| Formula | Symmetry | Case | Theory | Result |
|---|---|---|---|---|
| RbFeGaF6 | P312, no. 149 | - | r2SCAN meta-GGA | lattice constant a 5.368 Å; lattice constant c 5.992 Å |
| Ti3CrPt12 | P4/mmm, no. 123 | - | r2SCAN meta-GGA | lattice constant a 3.917 Å; lattice constant c 15.67 Å |
| cubic hafnium pyrovanadate | Pa-3, no. 205 | Ge_V, substituted fraction x = 1/8 | r2SCAN meta-GGA | lattice constant a 8.879 Å; mean distance from the doped site to its 4 nearest neighbours 1.734 Å; change in volume per atom 0.203 % |
| HgTeCl | - | 2D form | GGA-PBEsol | lattice constant a 4.572 Å; lattice constant b 7.012 Å; height between the outermost atoms 3.281 Å |
| Ti2Se3 | P2_1/m, no. 11 | - | r2SCAN meta-GGA | lattice constant a 6.496 Å; lattice constant b 3.608 Å; lattice constant c 9.084 Å; density 5.359 g/cm³; mean distance to the nearest neighbour 2.535 Å; β of the conventional cell 104.5 ° |
| GaB4As5 | Cm, no. 8 | Zn_Ga, substituted fraction x = 1/5 | r2SCAN meta-GGA | lattice constant a 6.075 Å; lattice constant b 17.61 Å; lattice constant c 3.450 Å; mean distance from the doped site to its 4 nearest neighbours 2.347 Å; change in volume per atom -0.462 % |
| Ba2H2O2ClI | P3m1, no. 156 | S_Cl, substituted fraction x = 1/4 | r2SCAN meta-GGA | lattice constant a 4.477 Å; lattice constant c 11.18 Å; mean distance from the doped site to its 13 nearest neighbours 3.371 Å; change in volume per atom 0.372 % |
| ZrGeSSe3 | Cmc2_1, no. 36 | - | HSE06+D3 | lattice constant a 3.684 Å; lattice constant b 15.26 Å; lattice constant c 10.42 Å; density 4.908 g/cm³; mean distance to the nearest neighbour 2.395 Å; mean spacing of the layers 7.631 Å |
| beta′-molybdenum trioxide | - | La_Mo (site 2 of 2), substituted fraction x = 1/8 | GGA-PBEsol | lattice constant a 7.633 Å; lattice constant b 7.791 Å; lattice constant c 11.08 Å; mean distance from the doped site to its 6 nearest neighbours 2.339 Å; change in volume per atom 8.996 % |
| Cs3TeO4F | P-43m | Cl substituting for O, 1 in 16 | r2SCAN meta-GGA | lattice constant a 6.262 Å; mean distance from the doped site to its nearest neighbour 2.769 Å; change in volume per atom 3.980 % |
| ilmenite-type magnesium metagermanate | - | Pt_Mg, substituted fraction x = 1/8 | r2SCAN meta-GGA | lattice constant a 4.968 Å; lattice constant c 13.91 Å; mean distance from the doped site to its 6 nearest neighbours 2.218 Å; change in volume per atom 2.320 % |
| Hf8Ti8Al31Ga | R3m, no. 160 | - | r2SCAN meta-GGA | lattice constant a 10.38 Å; lattice constant c 25.40 Å |
| thortveitite-type indium germanate | C2/m, no. 12 | Si_Ge, substituted fraction x = 1/6 | HSE06 hybrid DFT | lattice constant a 6.654 Å; lattice constant b 8.813 Å; lattice constant c 4.911 Å; mean distance from the doped site to its 4 nearest neighbours 1.636 Å; change in volume per atom -1.464 % |
| W3Ag | Immm | - | r2SCAN meta-GGA | lattice constant a 3.303 Å; lattice constant b 4.467 Å; lattice constant c 8.803 Å; density 16.86 g/cm³; mean distance to the nearest neighbour 2.688 Å; shortest distance between two atoms 2.658 Å |
| Pb5SSe2Te2 | Fmm2, no. 42 | Sb_Te (site 1 of 2), substituted fraction x = 1/6 | r2SCAN meta-GGA | lattice constant a 6.264 Å; lattice constant b 6.266 Å; lattice constant c 32.03 Å; mean distance from the doped site to its 6 nearest neighbours 3.176 Å; change in volume per atom -0.534 % |
| Pt2CuAl | P4/mmm, no. 123 | In_Cu, 8.33% In-doped | r2SCAN meta-GGA | lattice constant a 3.982 Å; lattice constant c 3.518 Å; mean distance from the doped site to its 12 nearest neighbours 2.787 Å; change in volume per atom 1.413 % |